| Compound | Symmetry | Theory | Remark | Mixing energy relative to In2BiS4 and In2BiSe4 in the Imma structure [meV atom⁻¹] |
|---|---|---|---|---|
| orthorhombic BiIn2S2Se2 | Imma | hybrid DFT (HSE06) | doubtful: it includes the strain energy of another functional's geometry | 9.599 |
| monoclinic BiIn2SSe3 | C2/m | SevenNet-0 (machine-learned potential) | doubtful: the cell and its end members may not have kept one structure | 3.568 |